First-principles data

Crystal, Space group, Method, Result
SiCl2, Pnma, DD-r²SCANH, calculated E_gap 3.96 eV
Nb2Be17, C2/m, DFT-r2SCAN, formation energy per atom -0.17 eV per atom
Mg2Cu, I4/mcm, DFT-r2SCAN, mass density 3.49 g/cm³; decomposition energy (negative if stable) 8 meV per atom; energy of cohesion 2.53 eV per atom; electronic DOS g(EF) 0.33 per eV per atom
Ca2MnIr2, Immm, DFT-r2SCAN, site magnetic moment (max.) 3.79 Bohr magnetons; magnetization 0.00 T; absolute DOS spin polarization at EF 0.00 %; ferromagnetic stabilization energy relative to the lowest competing magnetic order -61 meV per magnetic atom